compound & symmetry & method & splitting of the top two valence bands [eV] \\
\hline
C$_{16}$H$_{11}$Cl$_3$O$_5$ & P-1 & r²SCAN+rVV10 & 0.07 \\
InHfTaO6 & P-31c & DFT (r2SCAN) & 0.00 \\